Pb4Zn4S7Se [#8] by HSE06@PBE -> theoretical smallest direct gap 2.659 eV